Computed values

According to r2SCAN, Mo3As in Pm-3n has a decomposition energy (negative if stable) of 160 meV atom⁻¹ and a N(EF) of 0.57 per eV per atom.
According to r2SCAN, C3Hg2Ti4Tl in R3m has a decomposition energy (negative if stable) of 49 meV atom⁻¹ and a N(EF) of 0.44 per eV per atom.
According to r2SCAN, Al32AsP31 in Pm has a decomposition energy (negative if stable) of 36 meV atom⁻¹.
According to r²SCAN+rVV10, Cl2NSc2 in R-3m has a decomposition energy (negative if stable) of 121 meV atom⁻¹, a cohesive energy of 5.39 eV per atom and a N(EF) of 0.32 per eV per atom.
According to r2SCAN, AlCaLaSi in Amm2 has a decomposition energy (negative if stable) of 54 meV atom⁻¹ and a N(EF) of 0.43 per eV per atom.
At the r2SCAN level, BiO3Sb in P2_12_12 (remark: with spin-orbit coupling) shows a decomposition energy (negative if stable) of 48 meV atom⁻¹.
According to r²SCAN+rVV10, B2Br4CdDy3FH8O2 in P3 has a decomposition energy (negative if stable) of 39 meV atom⁻¹.
At the r2SCAN level, Sc4Ti9C11 in C2/m shows a decomposition energy (negative if stable) of 21 meV atom⁻¹, a cohesive energy of 6.78 eV per atom and a N(EF) of 0.23 per eV per atom.
According to r2SCAN, In2Ni3Sb in P3m1 has a decomposition energy (negative if stable) of 53 meV atom⁻¹ and a N(EF) of 0.44 per eV per atom.
At the r2SCAN level, AsCoTi in Pnma shows a decomposition energy (negative if stable) of 95 meV atom⁻¹ and a N(EF) of 0.19 per eV per atom.
According to r2SCAN, Ba5O18Pb2SnSrTi3 in P1 has a decomposition energy (negative if stable) of 27 meV atom⁻¹.
According to r²SCAN+rVV10, BeTeZr in Cmcm has a decomposition energy (negative if stable) of 11 meV atom⁻¹ and a N(EF) of 0.21 per eV per atom.
At the r2SCAN level, ordered SiSe0.5S1.5 in C2 shows a decomposition energy (negative if stable) of 34 meV atom⁻¹.
According to r2SCAN, Al8C3N4 in R3m has a decomposition energy (negative if stable) of 69 meV atom⁻¹.
At the r²SCAN+rVV10 level, MgZnAs2 in P21/c shows a decomposition energy (negative if stable) of 81 meV atom⁻¹.
At the r²SCAN+U+rVV10 level, CrF6Na in P-1 shows a decomposition energy (negative if stable) of 5 meV atom⁻¹.
According to r²SCAN+rVV10, Er10ZrCoNi7Bi11 in P1 has a decomposition energy (negative if stable) of 32 meV atom⁻¹.
At the r2SCAN level, ordered Hf0.5Ti0.5O2 in C2/c shows a decomposition energy (negative if stable) of 6 meV atom⁻¹.
According to r2SCAN, LiGeB6 in Cmce has a decomposition energy (negative if stable) of -30 meV atom⁻¹.
According to r2SCAN, AlO4PrSr in I4mm has a decomposition energy (negative if stable) of -17 meV atom⁻¹.
According to r²SCAN+rVV10, Pr2Se2Te in I-42d has a decomposition energy (negative if stable) of 24 meV atom⁻¹.
At the r²SCAN+rVV10 level, C6NNb14Se7Te7 in P3 shows a decomposition energy (negative if stable) of 16 meV atom⁻¹ and a N(EF) of 0.20 per eV per atom.
At the r2SCAN level, Hf7N6Pt2 in P-3m1 (remark: with spin-orbit coupling) shows a decomposition energy (negative if stable) of 131 meV atom⁻¹.
At the r2SCAN level, beryllium monosulfide in Cc shows a decomposition energy (negative if stable) of 73 meV atom⁻¹.
According to r2SCAN, Au7Li16Na6 in Fm-3m has a decomposition energy (negative if stable) of 5 meV atom⁻¹ and a N(EF) of 0.30 per eV per atom.
According to r²SCAN+U, Ni2TiO4 in Fd-3m has a decomposition energy (negative if stable) of 3 meV atom⁻¹.
According to r²SCAN+rVV10, As9In5Pr12 in P31m has a decomposition energy (negative if stable) of 28 meV atom⁻¹ and a N(EF) of 0.42 per eV per atom.
According to r2SCAN, Mg3Nb2O8 in Cmce has a decomposition energy (negative if stable) of 46 meV atom⁻¹.
According to r2SCAN, Al2LiMg2PTe4 in P2_1 has a decomposition energy (negative if stable) of 50 meV atom⁻¹.
According to r2SCAN, KNaSrTaO4F in P21/c has a decomposition energy (negative if stable) of 55 meV atom⁻¹.
At the r²SCAN+U level, O3SnTi in I4/m (remark: with spin-orbit coupling) shows a decomposition energy (negative if stable) of 61 meV atom⁻¹.
At the r2SCAN level, Ge6La4Mg7 in C2/m shows a decomposition energy (negative if stable) of -4 meV atom⁻¹ and a N(EF) of 0.29 per eV per atom.